We ran rMS-RPBEl on FePdNi (space group Amm2) (remark: doubtful: it includes the strain energy of another functional's geometry) and found that its formation energy per atom is -0.1 eV/atom.
When SrIr3Zn2 (space group P6/mmm, No. 191) is calculated with SCAN+rVV10 (remark: doubtful: it includes the strain energy of another functional's geometry), the formation energy per atom is -0.2 eV/atom.